PET-OMat-S (machine-learned potential) predicts that Ba2SnTeS6 in Pmn2_1 has a ΔH_f of -0.95 eV/atom.
DFT-HSE06 gives the (110) surface of FeCo4 in I4/m (8.8 Å film) an electronic density of states near the Fermi level (within about 0.2 eV) of 0.277 states/eV per atom, a spin polarization P close to the Fermi level of -11.06 % and a largest atomic spin magnetic moment of 3.180 μB.
DFT-PBEsol gives a tungsten-for-yttrium substitution in wakefieldite (YVO4) (1 out of 6) a substitution energy E_sub of 8.04 eV.
DFT-r2SCAN predicts that KBiS2(10-10) surface in P-3m1 (film 10.5 angstroms in thickness) has a valence band maximum below the vacuum level of 5.14 eV.
DFT-PBEsol predicts that Sc8AsPBi6 in Immm has an electronic density of states near the Fermi level (within about 0.4 eV) of 0.287 states/eV per atom and a mixing energy relative to Sc4AsBi3 and Sc4PBi3 in the Cmmm structure of 0.499 meV/atom.
DFT (LDA) predicts that YHSe2 in P2_1/m has a directionally averaged hole effective mass (harmonic mean) of 0.495 m₀.
DFT-r2SCAN gives the (11-20) surface of MoRu2Co in P-6m2 (8.1 Å film) an electronic density of states near the Fermi level (within about 0.2 eV) of 0.851 states/eV per atom, a spin polarization P close to the Fermi level of -21.00 % and a largest atomic spin magnetic moment of 2.136 μB.
DFT-HSE06 gives WPtCu(100) surface in P4/nmm (film 5.5 angstroms in thickness) a calculated electronic band gap of 0.00 eV.
DFT-r2SCAN gives Ga13C2 in R-3m a ΔH_f of 0.15 eV/atom.
PBEsol+D3 gives a two-dimensional crystal of BiSbTe3 a directionally averaged hole effective mass (harmonic mean) of 0.395 m₀.
r2SCAN+SOC predicts that BaGa4(100) surface in I4/mmm (film 9.1 angstroms in thickness) (remark: doubtful) has an electronic density of states near the Fermi level (within about 0.2 eV) of 0.534 states/eV per atom.
SG4 gives Zr7SnNb2C4N6 in Cm (intermediate pair configuration) an electronic density of states near the Fermi level (within about 0.4 eV) of 0.277 states/eV per atom.
DFT-r2SCAN gives the (110) surface of Cr2Rh3Zn in P4/mmm (4.2 Å film) a calculated electronic band gap of 0.00 eV.
AM05 gives Pb7S2Se2Te3(100) surface in P-1 (film 8.9 angstroms in thickness) an electron affinity of 3.92 eV.
DFT-PBEsol gives a gallium-for-cadmium substitution in Cu2CdSiS2Se2 in C2 (1 out of 4) a calculated HOMO-LUMO energy gap ΔE_HL of 0.000 eV.
DFT-r2SCAN predicts that CsKLiSb in P2_1/m has a directionally averaged hole effective mass (harmonic mean) of 3.571 m₀ and a mixing energy relative to K2LiSb and Cs2LiSb in the Cmcm structure of -2.907 meV/atom.
mTASK gives In5AlAs6(10-10) surface in P31m (film 6.4 angstroms in thickness) a calculated minimum vertical band gap of 2.330 eV.
DFT-PBEsol gives MoRu3Al2 in Cmmm a volume of 13.6 Å³/atom.
DFT-HSE06 gives a tin-for-indium substitution (site 2 of 5) in In5AlAs4Sb2 in P3m1 (1 out of 15) a calculated HOMO-LUMO energy gap ΔE_HL of 0.000 eV.
DFT-PBEsol gives Pb substituting for Al in PdAl2 in Fm-3m (6.25% Pb) an electronic density of states near the Fermi level (within about 0.4 eV) of 0.387 states/eV per atom.
DFT-HSE06 gives Mg2TaN3(010) surface in C2/m (film 9.2 angstroms in thickness) a valence band maximum below the vacuum level of 5.07 eV.
LDA+U predicts that MnS2O6F2 in P-3 has a minimum optical phonon frequency ω_min at the Γ point (imaginary modes negative) of 102.6 cm^-1.
DFT-HSE06 predicts that MgSe in Cm has a calculated electronic band gap of 3.64 eV. As measured, MgSe (zinc blende, F-43m) has a band gap of 4.05 eV (300 K).
DFT-HSE06 predicts that NbPt2(110) surface in Immm (film 4.6 angstroms in thickness) has an electronic density of states near the Fermi level (within about 0.2 eV) of 0.428 states/eV per atom.
HSE06+D3(BJ) gives a selenium-for-iodine substitution (next to 1 Li and 2 Sc) in LiScI4 in C2/m (1 out of 24) (remark: doubtful: a missing or small moment may come from starting with too little spin, or none) a calculated HOMO-LUMO energy gap ΔE_HL of 0.000 eV.
LAK predicts that a tantalum-for-germanium substitution in Ge2N2O in Cm (1 out of 12) has a M_tot per cell of 1 μB and a largest atomic spin magnetic moment of 0.630 μB.
SevenNet-0 (machine-learned potential) gives a gallium-for-aluminum substitution in LaAlO3 in Imma (1 out of 12) a substitution energy E_sub of 3.25 eV.
MGGAC gives a (10-10) film of Sr2Cu3Al6 (about 13 Å thick (on the ordered crystal's own axes)) a calculated electronic band gap of 0.00 eV.
DFT-HSE06 predicts that a neutral Sb vacancy in Ag6InSb in P4/mmm (32-atom cell, from the pure elements) (remark: doubtful: it includes the strain energy of another functional's geometry) has a defect formation energy of 0.76 eV.
DFT-r2SCAN gives BaInAgSSe2 in Cmcm a ΔH_f of -1.11 eV/atom.
DFT-HSE06 predicts that Nb substituting for Mo (6-fold site) in WMo9Ge6 in C2 (1 in 18) has an electronic density of states near the Fermi level (within about 0.4 eV) of 0.463 states/eV per atom.
vdW-DF gives Co6Pd(100) surface in I4/mmm (film 6.3 angstroms in thickness) (remark: doubtful: it includes the strain energy of another functional's geometry) a γ_surf of 2.20 J/m^2.